DFT results

ωB97M(2)//PBE0-D3(BJ) gives the gas-phase reaction TaCl4 → TaCl3 + Cl (remark: a ground state's spin is unsure) a reaction enthalpy at 298 K of 419.8 kJ/mol.
scalar-relativistic LDA predicts that an isolated pair of neutral Nb and Ir atoms (lowest electronic state found, relative to the separate atoms) (remark: not checked against measurements; lacks spin-orbit coupling, which matters here) has an E_int at R = 1.8 Å of -5.732 eV and an E_int at R = 2 Å of -7.710 eV.
LAK + Boltzmann transport gives Al-terminated L12 Al3Sc(100) with one adsorbed Cl atom per cell (134 Å² surface cell) (remark: the same calculation in r2SCAN missed its lab check on pure metals) a diffusivity of surface scattering, 1 - p (0 if perfectly specular) of 0.150, a slope of film resistivity versus inverse thickness per surface, thick-film limit of 4.03 μΩ cm nm, an effective diffuse-scattering area per defect of 17.6 Å² and a surface-defect resistivity increase times thickness, referred to the clean surface, per 1 nm⁻² of defects of 4.73 μΩ cm nm.
r²SCAN+rVV10//rev-vdW-DF2 gives ring-opening reaction of cyclo[CCHCHCHCH]* to adsorbed CHCHCHCCH over Cu(111) (remark: the same calculation in rev-vdW-DF2 missed its lab check) an Ea from the adsorbed reactant of 1.69 eV.